Computed values

HgZn3S4 (Cm) (at a pressure of 1 GPa) was studied in MACE-MPA-0 (machine-learned potential), where its lowest optical phonon at the zone centre (negative if imaginary) equals 36.96 cm⁻¹.

VRuIrPt (Pmmm) (lattice fixed to that of VFeIrPt) was studied in HSE06, where its calculated band gap equals 0.00 eV.

Within OFR2, MgCd2WO6 (R3) is found to have a volume of 11.6 Å³ per atom.

ZrTiNbN3 (P312) was studied in optB86b-vdW, where its formation energy equals -1.43 eV per atom.

HfAgSn2 (P4/mmm) was studied in WC, where its density of states within about 0.2 eV of the Fermi level equals 0.464 states/eV per atom and its mean Fermi velocity equals 5.618 10⁵ m/s.

Cu3Co (R-3m) was studied in vdW-DF-C09 (remark: doubtful: it includes the strain energy of another functional's geometry), where its formation energy equals 0.16 eV per atom.

Ga2Al2BP5 (R3m) was studied in PBEsol, where its hole mass (harmonic mean over directions) equals 0.268 m_e, its shear modulus (Hill average) equals 52.88 GPa, its Young's modulus (Hill average) equals 133.4 GPa, its elastic constant C11 equals 163.2 GPa and its elastic constant C12 equals 56.72 GPa.

CsNa2Bi (Pmmn) (at a pressure of 3 GPa) was studied in PET-OMAD-S (machine-learned potential) (remark: doubtful: the result may have an error that comes from the set-up or the analysis), where its lowest optical phonon at the zone centre (negative if imaginary) equals 40.30 cm⁻¹.

Within HSE06, FeCoSi4 (I422) is found to have an elastic constant C33 of 404.1 GPa, an elastic constant C44 of 116.4 GPa, a highest zone-centre vibration of the computed cell of 454.7 cm⁻¹, a Poisson's ratio (Hill average) of 0.250, a longitudinal speed of sound in a polycrystal of 8.393 km/s and a transverse speed of sound in a polycrystal of 4.844 km/s.

CsRbZnTe (F-43m) was studied in PBEsol+D3(BJ), where its formation energy equals -0.48 eV per atom.

NaRhS2 (P-3m1) was studied in PET-MAD-S 1.6 (machine-learned potential), where its shear modulus (Hill average) equals 40.23 GPa, its Young's modulus (Hill average) equals 101.8 GPa, its elastic constant C11 equals 145.3 GPa, its elastic constant C12 equals 50.51 GPa, its elastic constant C13 equals 39.21 GPa and its elastic constant C33 equals 109.6 GPa.

Within PBEsol, Heusler MnNi2Sb (Fm-3m) (remark: without LO-TO splitting) is found to have a highest zone-center phonon frequency of 205 cm⁻¹.